DFT results

ordered In0.625Ga0.375Se0.75S0.25 (P3m1) by PET-OMat-S+D3(BJ) (machine-learned potential) => formation energy from the elements -0.53 eV atom⁻¹
HfTl2Cl4IBr (Cm) by GGA-PBEsol => Hill-averaged shear modulus GH 4.03 GPa, modulus of elasticity (Hill average) 10.97 GPa, maximum phonon frequency at Γ (simulation cell) 314.8 1/cm, energy of mixing ΔE_mix (reference states: Tl2HfCl4Br2 and Tl2HfCl4I2, both in space group C2/m) 1.776 meV per atom, Poisson's ratio (Voigt–Reuss–Hill average) 0.359, longitudinal wave velocity of the polycrystalline aggregate 1.791 km s⁻¹
InBi3Sb2Te9 (Cm) by r2SCAN+D3(BJ) => harmonic average of the effective mass of holes over crystal directions 0.293 m0
SnNiY (P-62m), (10-10) slab, film 12.5 angstroms in thickness by optPBE-vdW => workfunction 3.49 eV
NbTi2Mg (P4/mmm), (110) slab, film 9.3 angstroms in thickness by GGA-PBEsol => specific surface energy 1.83 J/m2
BiCuSeTe (R-3m), freestanding sheet, 1L by r2SCAN+D3(BJ) => formation energy from the elements -0.17 eV atom⁻¹
AlPd3Sc2 (P-3m1), (10-10) slab, film 7.8 angstroms in thickness by GGA-PBEsol => calculated bandgap energy 0.00 eV
V2MoZr3Si3 (Amm2) by LDA => magnetic moment 0.20 μ_B/atom
UK2O4 (I4/mmm), (001) slab, film 6.6 angstroms in thickness by GGA-PBEsol => specific surface energy 0.21 J/m2
ZnIr4Ca2P3 (P-4m2), neutral native calcium interstitial, pure-element reservoirs, 30-atom supercell by HSE06 (remark: doubtful: it includes the strain energy of another functional's geometry) => defect formation energy 3.71 eV
W2MoAl (Ama2) by GGA-PBEsol => N(E) within ~0.4 eV of EF 0.393 states/eV per atom
PdZr2Si2 (P4/mbm) by MS0 => N(E) within ~0.4 eV of EF 0.374 states/eV per atom
Pd12V (Im-3), substitutional gold impurity at the palladium site, 1 out of 24 by WC (remark: doubtful: it includes the strain energy of another functional's geometry) => substitutional energy 0.01 eV
AlV4MgC2 (P-6m2), (11-20) slab, film 7.3 angstroms in thickness by r2SCAN+D3(BJ) => N(E) within ~0.2 eV of EF 0.715 states/eV per atom
ordered K0.5Rb0.5Cl2F (P4/mmm) by LDA (remark: doubtful: it includes the strain energy of another functional's geometry) => energy of mixing ΔE_mix (reference states: RbCl2F and KCl2F, both in space group P4/mmm) 4.042 meV per atom
AlAgRuMo5 (Pmm2), substitutional cadmium impurity at the aluminum site, 1 out of 4 by HSE06 => N(E) within ~0.4 eV of EF 0.452 states/eV per atom
Al5NiLa3 (P-62m) by GGA-PBEsol => K0 67 GPa
Ba3IrC3N3 (P63/m), (0001) surface, 5.7 Å film by r²SCAN => ionization potential 1.96 eV
Ni2Gd (Fd-3m) by HSE06 => N(E) within ~0.4 eV of EF 0.440 states/eV per atom, spin polarisation near the Fermi level 47.21 %, max. atomic spin moment ms 7.437 μB
AlSr2O4 (I4/mmm), (001) slab, film 12.4 angstroms in thickness by SevenNet-l3i5 (machine-learned potential) => specific surface energy 0.55 J/m2
Pd4La2GeAs3 (P-4m2), neutral native arsenic interstitial, pure-element reservoirs, 30-atom supercell by HSE06 (remark: doubtful: it includes the strain energy of another functional's geometry) => defect formation energy 2.25 eV
ordered RbNa0.5Li0.5Te (P-4m2) by HSE06 => calculated largest Eg near the Fermi energy 2.913 eV, calculated occupied-unoccupied gap 2.913 eV
BaAg2Al2 (I4/mmm), (100) surface, 4.4 Å film by r²SCAN => specific surface energy 0.81 J/m2
Cu3FeHf4 (Pmmm), substitutional palladium impurity at the copper site (next to 4 Cu, 2 Fe and 8 Hf), 1 out of 12 by r²SCAN (remark: doubtful: the cells may differ in a second way, such as a distortion that only some of them made, so their differences needn't come from the stated change) => substitutional energy -1.08 eV